{"compound": "Ba3SrRh2O9", "space_group": "P-3m1", "method": "r2SCAN", "states at the Fermi level per eV per atom of its element (Ba 5d)": 0.041, "states at the Fermi level per eV per atom of its element (Sr 4d)": 0.030, "states at the Fermi level per eV per atom of its element (Rh 4d)": 0.78, "states at the Fermi level per eV per atom of its element (O 2p)": 0.17}
{"compound": "SrCu2AlSi", "space_group": "Imm2", "method": "r2SCAN", "states at the Fermi level per eV per atom of its element (Sr 4d)": 0.50, "states at the Fermi level per eV per atom of its element (Cu 3d)": 0.088, "states at the Fermi level per eV per atom of its element (Al 3p)": 0.31, "states at the Fermi level per eV per atom of its element (Si 3p)": 0.36}
{"compound": "Ti5NbSn2", "space_group": "P-4m2", "method": "r2SCAN", "states at the Fermi level per eV per atom of its element (Ti 3d)": 1.09, "states at the Fermi level per eV per atom of its element (Nb 4d)": 0.84, "states at the Fermi level per eV per atom of its element (Sn 5s)": 0.014, "states at the Fermi level per eV per atom of its element (Sn 5p)": 0.21}
{"compound": "Y7Co6Al7", "space_group": "P4/mbm", "method": "r2SCAN", "states at the Fermi level per eV per atom of its element (Y 4d)": 0.49, "states at the Fermi level per eV per atom of its element (Co 3d)": 0.55, "states at the Fermi level per eV per atom of its element (Al 3p)": 0.22}
{"compound": "Pd2InSb", "space_group": "P-6m2", "method": "r2SCAN", "states at the Fermi level per eV per atom of its element (Pd 4d)": 0.31, "states at the Fermi level per eV per atom of its element (In 5s)": 0.073, "states at the Fermi level per eV per atom of its element (In 5p)": 0.33, "states at the Fermi level per eV per atom of its element (Sb 5s)": 0.056, "states at the Fermi level per eV per atom of its element (Sb 5p)": 0.67}
{"compound": "CaLaInSn", "space_group": "Pmmm", "method": "r2SCAN", "states at the Fermi level per eV per atom of its element (Ca 3d)": 0.21, "states at the Fermi level per eV per atom of its element (La 5d)": 0.56, "states at the Fermi level per eV per atom of its element (La 4f)": 0.11, "states at the Fermi level per eV per atom of its element (In 5s)": 0.042, "states at the Fermi level per eV per atom of its element (In 5p)": 0.34, "states at the Fermi level per eV per atom of its element (Sn 5s)": 0.031}
{"compound": "Mg2PdGa3", "space_group": "P63/mmc", "method": "r2SCAN", "states at the Fermi level per eV per atom of its element (Pd 4d)": 0.12, "states at the Fermi level per eV per atom of its element (Ga 4s)": 0.067, "states at the Fermi level per eV per atom of its element (Ga 4p)": 0.25}
{"compound": "Ta2PtCu", "space_group": "Pmm2", "method": "r2SCAN", "states at the Fermi level per eV per atom of its element (Ta 5d)": 0.87, "states at the Fermi level per eV per atom of its element (Pt 5d)": 0.28, "states at the Fermi level per eV per atom of its element (Cu 3d)": 0.13}